{"compound": "interstitial H in amorphous In-Ge oxide (In:Ge = 5:1)", "system": "155-atom sample no. 4, Fermi level at the conduction band minimum, against ½H2", "method": "HSE06 (relaxed in HSE06)", "remark": "a learned potential made the glass; not checked against measurements; includes a lasting rearrangement of the glass", "defect formation energy at the lowest-energy site (q = -1, OH beside two trapped electrons) [eV]": -0.19}
{"compound": "H at an interstitial site in amorphous In-Sn oxide (In:Sn = 5:1 at. ratio)", "system": "155-atom sample no. 1, Fermi level at the conduction band minimum, against ½H2", "method": "DD-PBE0", "remark": "a learned potential made the glass; not checked against measurements; includes a lasting rearrangement of the glass", "defect formation energy at the lowest-energy site (q = -1, OH beside two trapped electrons) [eV]": 0.36}
{"compound": "interstitial H in a non-crystalline In-Al-Zn mixed oxide (In:Al:Zn = 3:1:2 by moles of metal)", "system": "154-atom sample no. 2, Fermi level at the conduction band minimum, against ½H2", "method": "DD-PBE0", "remark": "a learned potential made the glass; not checked against measurements", "ΔEf of the most stable configuration among the sites, q = +1 [eV]": -0.87, "formation energy at the most stable site in charge state -1 (hydride only at charge -1) [eV]": 0.21}
{"compound": "oxygen vacancy point defect in non-crystalline In2O3", "system": "180-atom sample no. 2, Fermi level at the conduction band minimum, against ½O2", "method": "DFT (r2SCAN)", "remark": "a learned potential made the glass; not checked against measurements", "ΔEf of the most stable configuration among the sites, q = +2 [eV]": 0.71}
{"compound": "interstitial H in amorphous In-Ga-Zn oxide (In:Ga:Zn = 1:1:4)", "system": "156-atom sample no. 6, Fermi level at the conduction band minimum, against ½H2", "method": "hybrid DFT (HSE06)", "remark": "a learned potential made the glass; not checked against measurements", "defect formation energy at the lowest-energy site (q = -1, OH beside two trapped electrons) [eV]": 0.38}
{"compound": "oxygen vacancy in amorphous indium–gallium–zinc oxide (In:Ga:Zn atomic ratio 3:1:1)", "system": "168-atom sample no. 4, Fermi level at the conduction band minimum, against ½O2", "method": "HISS", "remark": "a learned potential made the glass; not checked against measurements", "ΔEf of the most stable configuration among the sites, q = +2 [eV]": 2.61}
{"compound": "interstitial H in amorphous In-Si-Zn oxide (In:Si:Zn = 3:1:2)", "system": "145-atom sample no. 5, Fermi level at the conduction band minimum, against ½H2", "method": "HISS", "remark": "a learned potential made the glass; not checked against measurements", "ΔEf of the most stable configuration among the sites, q = +1 [eV]": -0.89, "formation energy at the most stable site in charge state -1 (hydride only at charge -1) [eV]": -0.03}